Calculated properties

At the LAK on r²SCAN geometries level, a Ga atom (neighbours O at 1.81, 1.82 and 1.85 Å; nearest metal Zn at 3.05 Å; 1.92 Å from the defect) at an O vacancy (charge +1; the missing O was bonded to 2 Ga and 2 Zn; nearest metals Ga at 1.7 Å, Ga at 1.9 Å, Zn at 2.5 Å, Zn at 3.3 Å and Zn at 3.7 Å) in a-InGaZnO4 at a low density of 5.24 g/cm³ (remark: not checked against measurements; a learned potential made the glass; the isotropic part lacks core polarization; this form is never the stable one in HSE06) shows an isotropic ⁶⁹Ga hyperfine coupling of 538 MHz, a principal ⁶⁹Ga hyperfine value (smallest in size) of 495 MHz, a principal ⁶⁹Ga hyperfine value (middle in size) of 498 MHz and a principal ⁶⁹Ga hyperfine value (largest in size) of 620 MHz.